Computed values

At the DFT-HSE06 level, Ba2SrCa2Si2N6 (C2/c) shows a calculated minimum direct band gap of 2.89 eV and a calculated Eg^SOC of 2.66 eV. At the r2SCAN+U+rVV10 level, a (20-21)-oriented surface of AgCoO2 (silver cobalt oxide) (P63/mmc) (without spin polarization) (remark: may be polar) shows a surface energy per unit area of 1.71 J m⁻².